{"formula": "AlSnO(BO3)", "sg": "Pnma", "xc": "r2SCAN", "position of the strongest infrared absorption band [cm⁻¹]": 1244, "integrated intensity of the strongest infrared absorption band [km/mol]": 1770, "combined IR intensity of all vibrational modes [km/mol]": 6726, "ωLO,max [cm⁻¹]": 1355}
{"formula": "GaBr2", "sg": "Pnna", "xc": "r2SCAN+rVV10 and r2SCAN", "position of the strongest infrared absorption band [cm⁻¹]": 263, "integrated intensity of the strongest infrared absorption band [km/mol]": 62.4, "combined IR intensity of all vibrational modes [km/mol]": 361, "ωLO,max [cm⁻¹]": 294}